Relaxed structures from a DFT study of an N vacancy near the interface of h-BN on monolayer WSe2

They can include metastable forms and reference structures, such as a clean host or a free molecule. Learned potentials proposed many of the starting structures, and made any amorphous part.

A periodic cell (B84N83Se32W16, charge -1), relaxed in r2SCAN+rVV10:
215
Lattice="13.1978 0 0 0 11.4296 0 0 0 16.7688" pbc="T T T"
Se 8.262 4.977 1.475
Se 0.01 2.12 1.586
Se 3.31 2.113 1.585
Se 6.606 2.156 1.62
Se 9.911 2.15 1.619
Se 1.656 4.981 1.579
Se 4.983 4.966 1.615
Se 11.532 4.968 1.619
Se 0.001 7.83 1.59
Se 3.318 7.831 1.584
Se 6.641 7.825 1.618
Se 9.877 7.826 1.623
Se 1.655 10.691 1.591
Se 4.964 10.684 1.579
Se 8.258 10.718 1.588
Se 11.548 10.694 1.587
W 1.662 6.883 3.25
W 3.317 9.738 3.25
W 4.935 1.148 3.254
W 1.659 1.17 3.251
W 8.259 1.175 3.263
W 11.581 1.161 3.261
W 0.031 4.014 3.256
W 3.286 4.012 3.252
W 6.726 4.102 3.273
W 9.794 4.091 3.273
W 8.259 6.745 3.276
W 4.96 6.886 3.255
W 11.558 6.886 3.261
W 0 9.737 3.253
W 6.62 9.771 3.259
W 9.897 9.774 3.261
Se 0.017 2.119 4.925
Se 3.308 2.114 4.917
Se 6.597 2.14 4.907
Se 9.913 2.138 4.918
Se 1.66 4.984 4.924
Se 4.964 4.973 4.905
Se 11.547 4.974 4.915
Se 0.011 7.832 4.917
Se 3.313 7.834 4.917
Se 6.626 7.832 4.907
Se 9.893 7.834 4.917
Se 1.658 10.691 4.911
Se 4.956 10.685 4.928
Se 8.256 10.714 4.933
Se 11.556 10.691 4.929
Se 8.269 4.976 5.102
B 7.727 4.829 8.028
N 7.245 3.481 8.211
N 6.78 5.901 8.215
N 5.337 1.839 8.34
B 1.545 2.382 8.349
B 8.152 2.378 8.316
B 5.816 3.201 8.287
B 12.369 3.208 8.326
N 0.594 3.474 8.332
B 3.447 4.009 8.349
N 4.868 4.279 8.316
N 11.413 4.309 8.317
B 1.087 4.827 8.33
B 5.349 5.632 8.283
B 11.935 5.645 8.294
N 0.144 5.916 8.318
B 9.558 6.346 8.349
B 2.98 6.456 8.339
N 4.402 6.723 8.329
N 10.957 6.694 8.288
B 0.614 7.276 8.338
B 7.214 7.262 8.325
N 2.031 7.545 8.348
B 11.435 8.074 8.327
N 3.441 0.201 8.358
N 10.031 0.22 8.377
B 6.272 0.742 8.354
B 12.855 0.75 8.359
N 1.074 1.02 8.354
N 7.688 1.012 8.358
B 3.915 1.565 8.354
B 10.492 1.599 8.371
N 11.907 1.848 8.356
N 2.965 2.652 8.37
N 9.545 2.722 8.394
B 9.985 4.108 8.37
N 2.504 5.097 8.354
N 8.635 7.468 8.382
B 4.861 8.087 8.35
N 6.276 8.353 8.387
N 12.853 8.354 8.362
B 2.498 8.908 8.357
B 9.1 8.863 8.38
N 3.915 9.178 8.357
N 10.503 9.17 8.365
B 0.13 9.72 8.376
B 6.744 9.714 8.397
N 1.548 9.994 8.381
N 8.162 9.968 8.405
B 4.386 10.54 8.361
B 10.971 10.546 8.371
N 5.804 10.809 8.387
N 12.386 10.815 8.382
B 8.625 11.344 8.379
B 2.021 11.358 8.36
B 3.446 0.203 11.627
B 10.045 0.203 11.632
N 6.274 0.747 11.622
N 12.873 0.747 11.629
B 1.09 1.019 11.627
B 7.688 1.019 11.623
N 3.918 1.563 11.619
N 10.517 1.563 11.625
B 5.332 1.836 11.614
B 11.93 1.835 11.627
N 1.561 2.38 11.62
N 8.16 2.38 11.611
B 2.975 2.652 11.616
B 9.574 2.652 11.619
N 5.803 3.196 11.598
N 12.402 3.196 11.619
B 0.618 3.468 11.618
B 7.217 3.469 11.599
N 3.446 4.013 11.607
N 10.046 4.012 11.618
B 4.861 4.285 11.601
B 11.459 4.284 11.619
N 1.09 4.829 11.613
N 7.689 4.829 11.59
B 2.504 5.101 11.612
B 9.103 5.101 11.604
N 5.332 5.645 11.597
N 11.931 5.645 11.614
B 0.147 5.917 11.616
B 6.746 5.917 11.599
N 2.975 6.462 11.613
N 9.574 6.462 11.619
B 4.389 6.734 11.611
B 10.988 6.734 11.621
N 0.618 7.278 11.619
N 7.217 7.278 11.611
B 8.631 7.55 11.621
B 2.032 7.55 11.621
N 4.86 8.094 11.619
N 11.459 8.094 11.624
B 6.274 8.366 11.621
B 12.873 8.367 11.625
N 2.503 8.911 11.626
N 9.102 8.911 11.629
B 3.918 9.183 11.627
B 10.516 9.183 11.631
N 0.147 9.727 11.629
N 6.746 9.727 11.629
B 1.561 9.999 11.63
B 8.16 9.999 11.632
N 4.389 10.544 11.629
N 10.988 10.544 11.632
B 5.803 10.816 11.629
B 12.402 10.816 11.632
N 2.032 11.36 11.629
N 8.631 11.36 11.631
N 9.106 5.097 14.849
N 3.448 0.198 14.905
N 10.047 0.198 14.909
B 6.277 0.742 14.901
B 12.875 0.742 14.906
N 1.092 1.014 14.907
N 7.691 1.014 14.903
B 3.919 1.559 14.896
B 10.518 1.559 14.9
N 5.333 1.831 14.895
N 11.932 1.831 14.902
B 1.563 2.376 14.899
B 8.162 2.376 14.89
N 2.977 2.648 14.872
N 9.575 2.648 14.868
B 5.806 3.192 14.886
B 12.404 3.192 14.898
N 0.621 3.464 14.901
N 7.219 3.464 14.879
B 3.449 4.008 14.873
B 10.047 4.008 14.864
N 4.863 4.279 14.866
N 11.461 4.279 14.871
B 1.093 4.825 14.898
B 7.692 4.825 14.875
N 2.507 5.097 14.876
B 5.334 5.64 14.887
B 11.932 5.64 14.896
N 0.149 5.913 14.9
N 6.748 5.913 14.88
B 2.978 6.457 14.897
B 9.576 6.457 14.885
N 4.392 6.729 14.896
N 10.99 6.729 14.897
B 0.62 7.274 14.897
B 7.219 7.274 14.887
N 2.034 7.545 14.898
N 8.633 7.545 14.89
B 4.863 8.09 14.897
B 11.461 8.09 14.9
N 6.276 8.363 14.873
N 12.875 8.363 14.877
B 2.506 8.906 14.899
B 9.104 8.906 14.9
N 3.92 9.179 14.902
N 10.519 9.179 14.905
B 0.149 9.723 14.884
B 6.748 9.722 14.883
N 1.563 9.994 14.88
N 8.162 9.994 14.883
B 4.392 10.539 14.903
B 10.99 10.539 14.908
N 5.806 10.812 14.884
N 12.405 10.812 14.888
B 2.035 11.355 14.903
B 8.633 11.355 14.905

A periodic cell (B84N83Se32W16, charge +1), relaxed in HSE06+D3(BJ):
215
Lattice="13.1978 0 0 0 11.4296 0 0 0 16.7688" pbc="T T T"
Se 1.402 2.166 1.59
Se 4.704 2.163 1.59
Se 8.002 2.169 1.596
Se 11.301 2.166 1.596
Se 3.053 5.019 1.591
Se 6.354 5.02 1.595
Se 9.651 5.021 1.605
Se 12.946 5.02 1.595
Se 1.402 7.876 1.59
Se 4.703 7.879 1.59
Se 8.005 7.876 1.596
Se 11.298 7.879 1.596
Se 3.051 10.736 1.588
Se 6.353 10.736 1.592
Se 9.65 10.737 1.592
Se 12.95 10.736 1.591
W 3.053 1.211 3.238
W 6.352 1.211 3.241
W 9.652 1.212 3.243
W 12.953 1.211 3.24
W 1.403 4.069 3.24
W 4.702 4.067 3.24
W 3.054 6.926 3.238
W 6.351 6.927 3.242
W 12.952 6.927 3.242
W 1.404 9.782 3.237
W 4.702 9.784 3.238
W 8.002 9.784 3.241
W 11.301 9.786 3.241
W 8.001 4.07 3.251
W 11.302 4.068 3.25
W 9.653 6.927 3.25
Se 1.405 2.165 4.887
Se 4.701 2.161 4.887
Se 7.999 2.161 4.891
Se 11.304 2.158 4.891
Se 3.052 5.021 4.885
Se 6.345 5.023 4.89
Se 9.652 5.021 4.904
Se 12.955 5.022 4.89
Se 1.406 7.879 4.886
Se 4.699 7.882 4.886
Se 7.998 7.881 4.891
Se 11.306 7.884 4.89
Se 3.051 10.736 4.885
Se 6.349 10.735 4.886
Se 9.65 10.736 4.889
Se 12.954 10.735 4.885
N 3.998 0.188 8.286
N 10.593 0.198 8.282
B 0.223 0.73 8.298
B 6.824 0.73 8.299
N 1.635 1.003 8.288
N 8.243 1.004 8.287
B 4.468 1.55 8.283
B 11.066 1.559 8.277
N 5.893 1.828 8.285
N 12.472 1.827 8.283
B 2.103 2.364 8.283
B 8.707 2.355 8.276
N 3.521 2.638 8.285
N 10.11 2.675 8.275
B 6.358 3.188 8.278
B 12.938 3.181 8.277
N 1.151 3.457 8.282
N 7.801 3.475 8.273
B 3.994 3.995 8.297
B 10.581 4.008 8.278
N 5.419 4.268 8.284
N 11.966 4.285 8.275
B 1.638 4.811 8.296
B 8.255 4.814 8.277
N 3.052 5.082 8.318
B 5.891 5.62 8.279
B 12.485 5.63 8.276
N 0.688 5.899 8.283
N 7.339 5.89 8.275
B 3.529 6.441 8.298
B 10.119 6.431 8.28
N 4.952 6.709 8.286
N 11.508 6.687 8.278
B 1.168 7.262 8.281
B 7.764 7.266 8.275
N 2.583 7.529 8.286
N 9.187 7.492 8.275
B 5.41 8.075 8.282
B 11.998 8.075 8.277
N 0.212 8.341 8.283
N 6.83 8.344 8.284
B 3.052 8.893 8.283
B 9.658 8.885 8.277
N 4.469 9.164 8.284
N 11.062 9.162 8.28
B 0.691 9.708 8.297
B 7.297 9.711 8.298
N 2.106 9.979 8.286
N 8.714 9.971 8.285
B 4.939 10.527 8.297
B 11.537 10.533 8.294
N 6.357 10.799 8.319
N 12.946 10.8 8.317
B 2.581 11.342 8.284
B 9.184 11.338 8.282
B 3.993 0.19 11.629
B 10.592 0.19 11.622
N 0.222 0.735 11.622
N 6.821 0.735 11.62
B 1.637 1.007 11.628
B 8.234 1.006 11.621
N 4.464 1.551 11.624
N 11.063 1.551 11.613
B 5.877 1.823 11.625
B 12.478 1.823 11.622
N 2.108 2.368 11.623
N 8.706 2.367 11.608
B 3.522 2.64 11.627
B 10.12 2.638 11.614
N 6.35 3.184 11.615
N 12.949 3.184 11.614
B 1.166 3.456 11.624
B 7.763 3.455 11.614
N 3.993 4 11.622
N 10.592 4 11.597
B 5.406 4.272 11.623
B 12.008 4.272 11.614
N 1.636 4.817 11.62
N 8.235 4.816 11.597
B 3.051 5.089 11.626
B 9.649 5.089 11.608
N 5.879 5.633 11.614
N 12.477 5.633 11.607
B 0.695 5.906 11.622
B 7.291 5.906 11.614
N 3.522 6.45 11.622
N 10.12 6.449 11.597
B 4.935 6.722 11.624
B 11.536 6.722 11.614
N 1.165 7.266 11.62
N 7.764 7.266 11.608
B 2.579 7.539 11.627
B 9.177 7.539 11.614
N 5.407 8.082 11.621
N 12.006 8.082 11.614
B 0.223 8.355 11.624
B 6.82 8.355 11.622
N 3.05 8.899 11.625
N 9.649 8.898 11.613
B 4.464 9.171 11.628
B 11.063 9.171 11.621
N 0.693 9.715 11.623
N 7.292 9.715 11.619
B 2.108 9.988 11.629
B 8.706 9.987 11.622
N 4.935 10.531 11.624
N 11.534 10.531 11.619
B 6.349 10.803 11.626
B 12.949 10.803 11.626
N 2.579 11.348 11.626
N 9.178 11.348 11.617
N 3.052 5.087 14.932
N 9.651 5.087 14.93
N 6.352 10.802 14.932
N 12.95 10.802 14.932
N 3.995 0.189 14.966
N 10.594 0.19 14.964
B 0.224 0.732 14.953
B 6.823 0.733 14.952
N 1.638 1.004 14.962
N 8.237 1.004 14.961
B 4.466 1.55 14.968
B 11.065 1.55 14.966
N 5.881 1.821 14.964
N 12.48 1.821 14.964
B 2.109 2.366 14.968
B 8.708 2.366 14.966
N 3.523 2.638 14.965
N 10.122 2.638 14.962
B 6.351 3.182 14.968
B 12.951 3.182 14.968
N 1.167 3.455 14.967
N 7.766 3.455 14.965
B 3.994 3.999 14.954
B 10.593 3.999 14.952
N 5.408 4.27 14.963
N 12.007 4.27 14.962
B 1.639 4.816 14.955
B 8.237 4.816 14.953
B 5.88 5.631 14.965
B 12.479 5.631 14.965
N 0.696 5.904 14.964
N 7.295 5.904 14.962
B 3.524 6.447 14.953
B 10.123 6.448 14.951
N 4.938 6.719 14.961
N 11.537 6.719 14.959
B 1.167 7.265 14.967
B 7.766 7.265 14.966
N 2.582 7.536 14.965
N 9.181 7.536 14.962
B 5.408 8.081 14.967
B 12.008 8.081 14.966
N 0.223 8.353 14.964
N 6.822 8.353 14.964
B 3.052 8.897 14.97
B 9.651 8.897 14.968
N 4.466 9.17 14.968
N 11.065 9.17 14.966
B 0.695 9.714 14.954
B 7.293 9.714 14.953
N 2.109 9.985 14.965
N 8.708 9.985 14.963
B 4.938 10.531 14.956
B 11.537 10.531 14.954
B 2.581 11.346 14.967
B 9.18 11.346 14.965

A periodic cell (B84N83Se32W16, net moment 1 μB), relaxed in HSE06+D3(BJ):
215
Lattice="13.1978 0 0 0 11.4296 0 0 0 16.7688" pbc="T T T"
Se 0.954 1.701 1.597
Se 4.255 1.7 1.598
Se 7.55 1.701 1.595
Se 10.854 1.703 1.596
Se 2.601 4.552 1.599
Se 5.905 4.557 1.599
Se 9.202 4.552 1.595
Se 12.504 4.558 1.601
Se 0.956 7.412 1.598
Se 4.252 7.412 1.598
Se 7.554 7.412 1.597
Se 10.851 7.409 1.592
Se 2.607 10.273 1.597
Se 5.901 10.266 1.596
Se 9.203 10.273 1.592
Se 12.502 10.268 1.592
W 2.604 0.748 3.245
W 5.904 0.744 3.244
W 9.203 0.749 3.241
W 12.503 0.744 3.242
W 0.954 3.603 3.249
W 4.254 3.603 3.247
W 7.556 3.604 3.244
W 10.851 3.606 3.248
W 2.604 6.458 3.247
W 5.904 6.462 3.246
W 9.205 6.455 3.245
W 12.501 6.463 3.247
W 0.955 9.318 3.243
W 4.254 9.317 3.246
W 7.555 9.318 3.243
W 10.852 9.316 3.236
Se 0.951 1.697 4.894
Se 4.255 1.698 4.894
Se 7.553 1.699 4.891
Se 10.853 1.698 4.889
Se 2.602 4.553 4.897
Se 5.907 4.557 4.894
Se 9.204 4.558 4.904
Se 12.501 4.559 4.899
Se 0.955 7.415 4.893
Se 4.253 7.413 4.896
Se 7.556 7.412 4.893
Se 10.847 7.413 4.891
Se 2.605 10.272 4.892
Se 5.903 10.267 4.892
Se 9.207 10.273 4.886
Se 12.498 10.266 4.888
B 10.272 6.57 7.955
N 9.335 7.644 8.142
N 10.729 0.342 8.242
B 11.189 1.717 8.245
B 8.843 2.483 8.24
N 10.236 2.815 8.232
N 11.665 6.849 8.166
B 12.145 8.219 8.219
B 9.801 9.019 8.215
N 11.208 9.311 8.206
B 11.675 10.68 8.243
B 9.322 0.043 8.262
B 2.718 0.061 8.308
N 4.136 0.329 8.291
B 0.354 0.889 8.293
B 6.961 0.863 8.271
N 8.376 1.128 8.258
N 1.771 1.154 8.308
B 4.607 1.694 8.284
N 6.029 1.964 8.268
N 12.599 1.982 8.286
B 2.231 2.52 8.305
N 3.657 2.785 8.302
B 6.515 3.326 8.28
B 13.034 3.353 8.325
N 1.272 3.609 8.312
N 7.943 3.596 8.251
B 4.146 4.14 8.326
B 10.603 4.214 8.347
N 5.573 4.406 8.339
B 1.774 4.959 8.317
N 3.199 5.225 8.329
B 6.083 5.751 8.344
B 12.606 5.777 8.282
N 0.828 6.044 8.301
B 3.689 6.579 8.316
N 5.118 6.839 8.325
B 1.312 7.402 8.286
B 7.931 7.386 8.261
N 2.734 7.668 8.297
B 5.566 8.208 8.306
N 0.363 8.491 8.274
N 6.981 8.474 8.292
B 3.197 9.033 8.304
N 4.615 9.298 8.295
B 7.442 9.84 8.287
B 0.834 9.857 8.295
N 2.25 10.125 8.321
N 8.856 10.107 8.282
B 5.08 10.663 8.291
N 6.495 10.931 8.291
N 13.089 10.952 8.282
N 12.055 4.45 8.37
B 8.518 4.919 8.362
N 7.533 6.006 8.356
N 2.707 0.049 11.63
N 9.305 0.049 11.611
B 4.121 0.321 11.631
B 10.719 0.321 11.613
N 0.35 0.866 11.623
N 6.949 0.866 11.622
B 1.764 1.138 11.63
B 8.363 1.138 11.619
N 4.592 1.682 11.632
N 11.191 1.682 11.619
B 6.006 1.954 11.63
B 12.605 1.954 11.625
N 2.235 2.498 11.634
N 8.834 2.498 11.623
B 3.649 2.771 11.636
B 10.248 2.771 11.626
N 6.477 3.315 11.633
N 13.076 3.315 11.63
B 1.292 3.587 11.633
B 7.891 3.587 11.632
N 4.121 4.131 11.638
N 10.72 4.131 11.632
B 5.535 4.403 11.638
B 12.133 4.403 11.628
N 1.764 4.948 11.634
N 8.362 4.947 11.636
B 3.178 5.22 11.638
B 9.777 5.219 11.62
N 6.006 5.764 11.637
N 12.605 5.764 11.622
B 0.821 6.036 11.628
B 7.42 6.036 11.632
N 3.649 6.581 11.637
N 10.248 6.58 11.608
B 5.063 6.853 11.636
B 11.662 6.852 11.611
N 1.292 7.397 11.625
N 7.891 7.397 11.622
B 2.707 7.669 11.632
B 9.306 7.668 11.61
N 5.535 8.213 11.632
N 12.133 8.213 11.606
B 0.35 8.485 11.617
B 6.949 8.485 11.624
N 3.178 9.03 11.631
N 9.777 9.029 11.603
B 4.592 9.302 11.631
B 11.191 9.302 11.605
N 0.821 9.846 11.62
N 7.42 9.846 11.617
B 2.235 10.118 11.627
B 8.834 10.118 11.61
N 5.063 10.662 11.628
N 11.662 10.662 11.608
B 6.477 10.935 11.623
B 13.076 10.935 11.617
N 5.528 4.396 14.945
N 12.127 4.396 14.941
N 2.229 10.11 14.941
N 8.828 10.11 14.935
B 2.701 0.041 14.958
B 9.3 0.041 14.952
N 4.115 0.313 14.973
N 10.714 0.313 14.966
B 0.344 0.859 14.962
B 6.944 0.858 14.963
N 1.759 1.13 14.962
N 8.358 1.13 14.959
B 4.586 1.675 14.976
B 11.185 1.675 14.971
N 6 1.947 14.975
N 12.599 1.947 14.972
B 2.229 2.491 14.974
B 8.828 2.491 14.97
N 3.643 2.764 14.971
N 10.242 2.764 14.966
B 6.471 3.308 14.967
B 13.07 3.308 14.966
N 1.286 3.579 14.98
N 7.885 3.579 14.978
B 4.115 4.124 14.957
B 10.714 4.124 14.952
B 1.759 4.94 14.973
B 8.358 4.94 14.97
N 3.173 5.213 14.96
N 9.772 5.213 14.954
B 6 5.756 14.959
B 12.599 5.756 14.955
N 0.816 6.028 14.972
N 7.414 6.028 14.971
B 3.644 6.573 14.967
B 10.243 6.573 14.96
N 5.059 6.845 14.964
N 11.658 6.845 14.956
B 1.286 7.389 14.973
B 7.885 7.389 14.971
N 2.701 7.662 14.975
N 9.3 7.662 14.968
B 5.529 8.206 14.973
B 12.128 8.206 14.966
N 0.344 8.479 14.964
N 6.942 8.479 14.966
B 3.171 9.022 14.966
B 9.77 9.022 14.959
N 4.586 9.294 14.979
N 11.185 9.294 14.971
B 0.815 9.839 14.951
B 7.414 9.839 14.95
B 5.058 10.655 14.971
B 11.657 10.655 14.965
N 6.472 10.928 14.955
N 13.071 10.928 14.951

A periodic cell (B84N83Se32W16, net moment 1 μB), relaxed in HSE06+D3(BJ):
215
Lattice="13.1978 0 0 0 11.4296 0 0 0 16.7688" pbc="T T T"
Se 0.815 1.919 1.594
Se 4.116 1.916 1.596
Se 7.412 1.918 1.592
Se 10.716 1.919 1.595
Se 2.46 4.77 1.598
Se 5.762 4.777 1.597
Se 9.061 4.77 1.594
Se 12.36 4.776 1.599
Se 0.817 7.628 1.596
Se 4.113 7.63 1.595
Se 7.416 7.627 1.597
Se 10.711 7.627 1.592
Se 2.463 10.492 1.595
Se 5.759 10.484 1.594
Se 9.06 10.492 1.591
Se 12.36 10.486 1.591
W 2.465 0.967 3.243
W 5.765 0.961 3.242
W 9.063 0.967 3.239
W 12.365 0.961 3.24
W 0.811 3.821 3.246
W 4.113 3.82 3.245
W 7.414 3.822 3.242
W 10.71 3.823 3.247
W 2.466 6.676 3.245
W 5.764 6.68 3.244
W 9.066 6.672 3.246
W 12.363 6.681 3.245
W 0.814 9.535 3.241
W 4.112 9.535 3.243
W 7.414 9.535 3.241
W 10.71 9.535 3.235
Se 0.813 1.915 4.893
Se 4.117 1.914 4.891
Se 7.414 1.917 4.889
Se 10.715 1.913 4.888
Se 2.46 4.77 4.894
Se 5.764 4.776 4.892
Se 9.062 4.773 4.904
Se 12.358 4.778 4.898
Se 0.817 7.631 4.891
Se 4.114 7.631 4.894
Se 7.416 7.629 4.891
Se 10.711 7.631 4.89
Se 2.462 10.492 4.89
Se 5.761 10.485 4.89
Se 9.064 10.492 4.885
Se 12.357 10.484 4.886
B 10.302 6.512 7.942
N 11.696 6.788 8.147
N 9.364 7.583 8.142
N 10.759 0.28 8.236
N 8.405 1.065 8.245
B 11.218 1.654 8.246
B 8.872 2.42 8.236
N 10.265 2.752 8.239
N 7.972 3.534 8.246
B 12.175 8.157 8.215
B 9.831 8.957 8.213
N 11.238 9.249 8.204
B 11.705 10.618 8.24
N 4.166 0.266 8.284
B 0.384 0.826 8.287
B 6.99 0.8 8.265
N 1.8 1.092 8.295
B 4.636 1.631 8.284
N 6.058 1.901 8.267
N 12.628 1.92 8.285
B 2.261 2.457 8.302
N 3.686 2.722 8.307
B 6.544 3.262 8.277
B 13.064 3.291 8.321
N 1.301 3.547 8.309
B 4.176 4.077 8.326
B 10.633 4.15 8.347
N 5.602 4.343 8.334
B 1.803 4.897 8.312
N 3.228 5.162 8.327
B 6.112 5.687 8.335
B 12.635 5.715 8.267
N 7.562 5.943 8.348
N 0.857 5.981 8.291
B 3.718 6.516 8.311
N 5.148 6.776 8.315
B 1.341 7.34 8.284
B 7.96 7.324 8.263
N 2.763 7.605 8.296
B 5.596 8.145 8.307
N 0.393 8.429 8.28
N 7.01 8.412 8.302
B 3.227 8.97 8.303
N 4.645 9.236 8.295
B 0.864 9.794 8.297
B 7.471 9.777 8.29
N 8.886 10.044 8.278
N 2.28 10.062 8.317
B 5.109 10.6 8.288
N 6.525 10.868 8.29
N 13.118 10.89 8.282
B 2.748 11.427 8.299
B 9.351 11.41 8.252
N 12.084 4.387 8.362
B 8.546 4.856 8.354
B 4.163 0.259 11.629
B 10.762 0.259 11.613
N 0.392 0.803 11.622
N 6.991 0.803 11.621
B 1.806 1.075 11.628
B 8.405 1.075 11.619
N 4.635 1.619 11.63
N 11.233 1.619 11.619
B 6.049 1.892 11.628
B 12.647 1.892 11.624
N 2.278 2.436 11.632
N 8.877 2.436 11.623
B 3.692 2.708 11.633
B 10.291 2.708 11.626
N 6.52 3.252 11.631
N 13.119 3.252 11.628
B 1.335 3.524 11.632
B 7.934 3.524 11.631
N 4.163 4.069 11.636
N 10.762 4.068 11.632
B 5.577 4.341 11.636
B 12.176 4.341 11.627
N 1.806 4.885 11.633
N 8.405 4.885 11.635
B 3.22 5.157 11.635
B 9.819 5.156 11.62
N 6.049 5.701 11.635
N 12.647 5.702 11.621
B 0.863 5.974 11.626
B 7.463 5.973 11.63
N 3.692 6.518 11.634
N 10.291 6.517 11.608
B 5.106 6.79 11.634
B 11.704 6.79 11.611
N 1.335 7.334 11.624
N 7.934 7.334 11.621
B 2.749 7.606 11.63
B 9.348 7.605 11.61
N 5.577 8.151 11.63
N 12.176 8.15 11.606
B 0.392 8.423 11.616
B 6.992 8.422 11.623
N 3.221 8.967 11.629
N 9.819 8.966 11.603
B 4.635 9.239 11.629
B 11.233 9.239 11.605
N 0.864 9.783 11.618
N 7.463 9.783 11.617
B 2.278 10.056 11.626
B 8.877 10.055 11.61
N 5.106 10.6 11.627
N 11.705 10.6 11.608
B 6.52 10.872 11.622
B 13.119 10.872 11.617
N 2.749 11.416 11.628
N 9.348 11.416 11.611
B 10.76 4.065 14.947
N 5.575 4.336 14.945
N 12.174 4.336 14.942
B 0.861 9.78 14.946
B 7.46 9.78 14.946
N 2.275 10.051 14.942
N 8.874 10.051 14.937
N 4.161 0.255 14.976
N 10.76 0.255 14.97
B 0.39 0.799 14.965
B 6.989 0.799 14.965
N 1.805 1.071 14.971
N 8.404 1.071 14.968
B 4.631 1.616 14.971
B 11.23 1.616 14.967
N 6.046 1.887 14.971
N 12.644 1.887 14.969
B 2.275 2.432 14.971
B 8.874 2.432 14.968
N 3.689 2.705 14.959
N 10.288 2.705 14.955
B 6.517 3.248 14.965
B 13.116 3.248 14.964
N 1.332 3.521 14.977
N 7.931 3.521 14.975
B 4.161 4.065 14.951
B 1.805 4.881 14.972
B 8.404 4.881 14.97
N 3.219 5.154 14.957
N 9.818 5.154 14.953
B 6.046 5.697 14.965
B 12.645 5.697 14.962
N 0.861 5.969 14.975
N 7.46 5.969 14.975
B 3.69 6.514 14.969
B 10.289 6.514 14.963
N 5.104 6.786 14.973
N 11.703 6.786 14.967
B 1.332 7.331 14.969
B 7.931 7.331 14.968
N 2.746 7.602 14.972
N 9.345 7.602 14.966
B 5.575 8.147 14.971
B 12.174 8.147 14.965
N 0.389 8.42 14.954
N 6.988 8.42 14.956
B 3.218 8.963 14.964
B 9.816 8.963 14.958
N 4.632 9.235 14.976
N 11.231 9.235 14.969
B 5.104 10.596 14.97
B 11.703 10.596 14.965
N 6.519 10.869 14.953
N 13.117 10.869 14.95
B 2.747 11.411 14.963
B 9.346 11.411 14.959
